DFT results

At the r2SCAN level, Bi10As14O35 in P1 shows a shear modulus of 19 GPa and a Young's modulus of 45 GPa. According to r2SCAN, Ba31O30(OH)Cl in I4mm has a shear modulus of 33 GPa and a Young's modulus of 85 GPa. According to r²SCAN+rVV10, PbP2N4 in Pna2_1 has a shear modulus of 62 GPa and a Young's modulus of 155 GPa. According to r2SCAN, TiNiRh2 intermetallic in P4_2/mmc has a shear modulus of 120 GPa and a Young's modulus of 307 GPa. According to r2SCAN, Nb2O3 (niobium oxide) in P4/mmm has a shear modulus of 69 GPa and a Young's modulus of 185 GPa. According to PBEsol, TiTa6MoP8 (titanium tantalum molybdenum phosphide) in Cmm2 has a shear modulus of 125 GPa and a Young's modulus of 314 GPa. At the r²SCAN+rVV10 level, BeGa2Se4 (beryllium gallium selenide) in I-4 shows a shear modulus of 35 GPa and a Young's modulus of 86 GPa. According to r2SCAN, CsTi3W6Si18N36 in P-6m2 has a shear modulus of 42 GPa and a Young's modulus of 107 GPa. At the r2SCAN level, CsGdF4 in Pmma shows a shear modulus of 17 GPa and a Young's modulus of 45 GPa. According to r2SCAN, NiP in Cmc21 has a shear modulus of 79 GPa and a Young's modulus of 206 GPa. At the r2SCAN level, LiEr3Ir2 intermetallic in P-3m1 shows a shear modulus of 47 GPa and a Young's modulus of 122 GPa. According to r²SCAN+rVV10, Ga17O21N3 in Cm has a shear modulus of 92 GPa and a Young's modulus of 241 GPa. At the r2SCAN level, RhAuAl3 in P3m1 shows a shear modulus of 77 GPa and a Young's modulus of 197 GPa. At the r²SCAN+rVV10 level, Rb4AsBr3 in P21 shows a shear modulus of 6 GPa and a Young's modulus of 15 GPa. At the r2SCAN level, BaLaMgWO5N in P1 shows a shear modulus of 76 GPa and a Young's modulus of 190 GPa. According to r²SCAN+rVV10, Pb4CdTe5 in I4/m has a shear modulus of 23 GPa and a Young's modulus of 60 GPa. At the r²SCAN+rVV10 level, RbAuSe (rubidium gold selenide) in Cmcm shows a shear modulus of 8 GPa and a Young's modulus of 21 GPa. According to r2SCAN, RbMg6(BF4)F12 in P2_1/m has a shear modulus of 27 GPa and a Young's modulus of 68 GPa. At the LDA level, LaPd6Sn intermetallic in Fm-3m shows a shear modulus of 60 GPa and a Young's modulus of 160 GPa. At the r²SCAN+U+rVV10 level, GdTi16Ge15O47N in P1 shows a shear modulus of 30 GPa and a Young's modulus of 77 GPa. At the r2SCAN level, CaMn(BO3)2 in R-3 shows a shear modulus of 70 GPa and a Young's modulus of 180 GPa. According to r2SCAN, Hf3Pt3GaSn2 intermetallic in Imm2 has a shear modulus of 54 GPa and a Young's modulus of 146 GPa. At the PBEsol level, Li7BaBi intermetallic in P3m1 shows a shear modulus of 8 GPa and a Young's modulus of 21 GPa. According to PBEsol, CsSc9Se12 in P31m has a shear modulus of 17 GPa and a Young's modulus of 43 GPa. At the r2SCAN level, ScRu2Ga intermetallic in Fm-3m shows a shear modulus of 72 GPa and a Young's modulus of 192 GPa. At the r2SCAN level, OsIrSiP7 in P1 shows a shear modulus of 119 GPa and a Young's modulus of 288 GPa. According to r2SCAN, PrRh4B4 in P42/nmc has a shear modulus of 99 GPa and a Young's modulus of 260 GPa. According to r2SCAN, Hf2Ni3Pd3 in P63/mmc has a shear modulus of 94 GPa and a Young's modulus of 243 GPa. According to r²SCAN+rVV10, ScHfBi2 intermetallic in P-3m1 has a shear modulus of 43 GPa and a Young's modulus of 108 GPa. According to r²SCAN+rVV10, Cs3Pd3In4Ga intermetallic in P-6m2 has a shear modulus of 6 GPa and a Young's modulus of 16 GPa. According to r²SCAN+D4, (As4S6)(S8)3 in P1 has a shear modulus of 3 GPa and a Young's modulus of 8 GPa. At the PBEsol level, Ta2W4Mo3 intermetallic in P4/nmm shows a shear modulus of 136 GPa and a Young's modulus of 353 GPa.